Computed values

PET-OMat-S (machine-learned potential) predicts that Ti4GaGeN2 (P-6m2) has a lowest optical phonon frequency at Γ (imaginary shown as negative) of 95.97 1/cm.
HSE06 hybrid DFT gives TaSi (I4₁md) a lowest optical phonon frequency at Γ (imaginary shown as negative) of 98.00 1/cm.
r2SCAN meta-GGA gives Zr2Si3C4Ge (R3m) (at 6 GPa) a lowest optical phonon frequency at Γ (imaginary shown as negative) of 36.34 1/cm.
PET-MAD-S 1.6 (machine-learned potential) gives ordered Na₀.₅Li₀.₅ZnI₃ (Cm) a lowest optical phonon frequency at Γ (imaginary shown as negative) of 26.48 1/cm.
DFT (PBEsol) gives ordered ScSb₀.₅P₀.₅ (P6₃/mmc) a lowest optical phonon frequency at Γ (imaginary shown as negative) of 78.47 1/cm, a phonon resistivity ρ_ph perpendicular to c at room temperature of 28.41 μΩ cm, a ρ_ph(300 K) along c of 134.3 μΩ cm, a λ_ep of 0.351 and an average distance an electron travels between collisions at room temperature of 5.490 nm.
DFT (PBEsol) predicts that HP-Bi2O3 (P31c) (-1.6% biaxial strain in the (0001) plane) has a lowest optical phonon frequency at Γ (imaginary shown as negative) of 46.74 1/cm, an average electronic part of the relative permittivity of 8.057, a long-wavelength refractive index n_∞ averaged over polarisation directions of 2.838 and an optical birefringence (extraordinary minus ordinary) of -0.008. In experiments on unstrained Bi2O3 (P21/c), the refractive index is 2.45 (at 589 nm).
optB88-vdW gives CdSbBr (P2₁/m) (lattice fixed to that of CdSbI) (remark: doubtful: differences from other cells or methods may come from unequal k-meshes, smearings or other settings) a lowest optical phonon frequency at Γ (imaginary shown as negative) of 17.96 1/cm.
MACE-MPA-0 (machine-learned potential) predicts that TiTaN₂ (Pmma) has a lowest optical phonon frequency at Γ (imaginary shown as negative) of 88.83 1/cm.
CHGNet 0.3.0 (machine-learned potential) predicts that aluminum tetraoxycarbide (Cmc2₁) (under uniaxial strain of +0.75% in the [001] direction) has a lowest optical phonon frequency at Γ (imaginary shown as negative) of 114.2 1/cm.
HSE06 hybrid DFT predicts that Be₃HgTe₄ (Amm2) has a lowest optical phonon frequency at Γ (imaginary shown as negative) of 31.81 1/cm.
HSE06 hybrid DFT predicts that WTiCN (I4₁md) has a lowest optical phonon frequency at Γ (imaginary shown as negative) of 63.08 1/cm.
DFT (PBEsol) predicts that CuVTi₂ (P4₂/mmc) has a lowest optical phonon frequency at Γ (imaginary shown as negative) of 150.3 1/cm.
PET-OMat-S (machine-learned potential) predicts that CaLaPd2As2 (P-3m1) (+1.2% uniaxial strain along [11-20]) has a lowest optical phonon frequency at Γ (imaginary shown as negative) of 62.99 1/cm.
r2SCAN meta-GGA gives ordered In₀.₅Ga₀.₅Sb (P3m1) a lowest optical phonon frequency at Γ (imaginary shown as negative) of 25.40 1/cm, a lattice thermal conductivity (κ_xx + κ_yy + κ_zz)/3 at room temperature of 11.12 W m-1 K-1, a lattice thermal conductivity perpendicular to the c axis at room temperature of 12.35 W m-1 K-1 and an average lattice thermal conductivity of the isotopically pure crystal at room temperature of 11.22 W m-1 K-1. Experimentally, In0.5Ga0.5Sb (alloy, F-43m) has a thermal conductivity of 0.053 W/(cm K) (polycrystal, 300 K).
DFT (PBEsol) gives ordered GeS₀.₅Se₁.₅ (C2) a lowest optical phonon frequency at Γ (imaginary shown as negative) of 47.29 1/cm, an average electronic part of the relative permittivity of 7.613, a lattice thermal conductivity (κ_xx + κ_yy + κ_zz)/3 at room temperature of 2.112 W m-1 K-1, an average lattice thermal conductivity of the isotopically pure crystal at room temperature of 2.159 W m-1 K-1 and a long-wavelength refractive index n_∞ averaged over polarisation directions of 2.759.
DFT (PBEsol) predicts that orthorhombic indium vanadate (under uniaxial strain of -1.6% in the [100] direction) has a lowest optical phonon frequency at Γ (imaginary shown as negative) of 102.0 1/cm, an average electronic part of the relative permittivity of 4.153 and a long-wavelength refractive index n_∞ averaged over polarisation directions of 2.038.
PET-MAD-S 1.6 (machine-learned potential) predicts that Cs2Ba2BiSb (P-4m2) has a lowest optical phonon frequency at Γ (imaginary shown as negative) of 21.41 1/cm.
r2SCAN meta-GGA predicts that CrMoV₂ (F-43m) (-1.5% equibiaxial strain in (001)) has a lowest optical phonon frequency at Γ (imaginary shown as negative) of 243.9 1/cm.
DFT (PBEsol) predicts that Ca₄Sr₂TeSe₅ (C2) (shear strain of +3.38% between the [100] and [010] directions) has a lowest optical phonon frequency at Γ (imaginary shown as negative) of 79.89 1/cm.
SevenNet-l3i5 (machine-learned potential) gives BiCoS (Pmn2₁) a lowest optical phonon frequency at Γ (imaginary shown as negative) of 59.98 1/cm.
HSE12 predicts that Nb₄Hf (R-3m) (lattice fixed to that of TiNb₄) has a lowest optical phonon frequency at Γ (imaginary shown as negative) of 101.3 1/cm.
DFT (PBEsol) gives ordered Ga₀.₇₅Al₀.₂₅As (Pmm2) a lowest optical phonon frequency at Γ (imaginary shown as negative) of 69.38 1/cm, a lattice thermal conductivity (κ_xx + κ_yy + κ_zz)/3 at room temperature of 28.92 W m-1 K-1 and an average lattice thermal conductivity of the isotopically pure crystal at room temperature of 29.31 W m-1 K-1.
DFT-LDA gives SnInSb (F-43m) (lattice fixed to that of InSnBi) a lowest optical phonon frequency at Γ (imaginary shown as negative) of 66.61 1/cm.
DFT (PBEsol) predicts that Zn₂Nb₃ (I4/mmm) has a lowest optical phonon frequency at Γ (imaginary shown as negative) of 83.43 1/cm.
HSE06+D3 gives phosphorus (R-3m) (at a pressure of 4 GPa) a lowest optical phonon frequency at Γ (imaginary shown as negative) of 53.41 1/cm.
DFT (PBEsol) predicts that ZnNiNa₂O₄ (P2/m) (+2.4% strain along [100], no Poisson relaxation) has a lowest optical phonon frequency at Γ (imaginary shown as negative) of 111.9 1/cm.
r2SCAN meta-GGA predicts that CaKAt₃ (P6₃/mmc) has a lowest optical phonon frequency at Γ (imaginary shown as negative) of -35.73 1/cm, an average electronic part of the relative permittivity of 3.499, a long-wavelength refractive index n_∞ averaged over polarisation directions of 1.871 and an optical birefringence (extraordinary minus ordinary) of -0.001.
PET-OMAD-S (machine-learned potential) predicts that Pb₂Sc₃ (R-3m) has a lowest optical phonon frequency at Γ (imaginary shown as negative) of 33.92 1/cm.
DFT (PBEsol) predicts that lanthanum arsenate (I4₁/amd) (lattice fixed to that of InAsO₄) has a lowest optical phonon frequency at Γ (imaginary shown as negative) of -189.8 1/cm, an average electronic part of the relative permittivity of 3.846, a long-wavelength refractive index n_∞ averaged over polarisation directions of 1.961 and an optical birefringence (extraordinary minus ordinary) of 0.043.
PET-OMAD-S (machine-learned potential) predicts that ZrW (Fd-3m) has a lowest optical phonon frequency at Γ (imaginary shown as negative) of 115.3 1/cm.
DFT (PBEsol) gives Ni₅Ir (Cmmm) ((010) biaxial strain, ε_∥ = -2.25%, ε_⊥ = 0) a lowest optical phonon frequency at Γ (imaginary shown as negative) of 165.7 1/cm.
DFT (PBEsol) predicts that Mg2CdHgZnTe5 (Cm) has a lowest optical phonon frequency at Γ (imaginary shown as negative) of 25.54 1/cm.